| Crystal | Space group | Method | Result |
|---|---|---|---|
| YGa2AlN4 | Cm | PET-MAD-S 1.6 (machine-learned potential) | average volume per atom 12.7 Å^3/atom |
| tetragonal ZrCu | #129 | DFT-PBEsol | in-plane ρλ product 9.412 10⁻¹⁶ Ω m²; ρλ product along [001] 13.22 10⁻¹⁶ Ω m² |